{"formula": "AlMo4N5", "sg": "P63mc", "xc": "r2SCAN", "magnetic moment [μB/atom]": 0.0}
{"formula": "Ru₂MnSe₅", "sg": "No. 4", "xc": "r2SCAN", "formation energy [eV/atom]": -0.6}
{"formula": "Y₂Ba₃P₄", "sg": "No. 15", "xc": "r2SCAN", "volume [Å³/atom]": 29}
{"formula": "Ru₃CoV₂GeAs", "sg": "No. 25", "xc": "PBEsol", "bulk modulus [GPa]": 243}
{"formula": "HfNi₂O₅", "sg": "No. 2", "xc": "r²SCAN+U", "volume [Å³/atom]": 12}
{"formula": "Mn₇Ge", "sg": "No. 44", "xc": "r2SCAN", "formation energy [eV/atom]": 0.0}
{"formula": "NiBi₂S₅", "sg": "No. 2", "xc": "r²SCAN+rVV10", "magnetic moment [μB/atom]": 0.0}
{"formula": "ScCa₄AsS₄", "sg": "No. 129", "xc": "r2SCAN", "bulk modulus [GPa]": 66}